- FeCl2 (bulk) [C2/m], etch reaction FeCl2(s) + CH4(g) → FeCl(CH3)(g) + HCl(g): rev-vdW-DF2//r2SCAN+rVV10 (remark: only r2SCAN+rVV10 has a lab check's verdict) energy of the overall reaction per atom removed 3.84 eV
- product complex of the gas-phase abstraction SiH(N(CH3)2)3 + F → Si(N(CH3)2)3 + HF, spin doublet: ωB97X-D3(BJ) entropy relative to the separated reactants at 298 K and 1 bar -104.3 J/(mol K), Hirshfeld fragment charge (first reactant) 0.29 e, excess of spin-up over spin-down electrons on the first reactant's atoms 1.00